First-principles data

According to PBEsol on rescaled r²SCAN geometries, the bound vacancy–argon pair in Pt (Fm-3m, No. 225) (remark: not checked against measurements; run without spin, though r2SCAN would give the crystal moments; the small cell strains the interstitial, raising its energy) has a log10 of the vacancies per host atom needed to trap half of the Ar (100 °C) of -83.3, a log10 of the vacancies per host atom needed to trap half of the Ar (400 °C) of -45.8 and a log10 of the vacancies per host atom needed to trap half of the Ar (800 °C) of -28.4.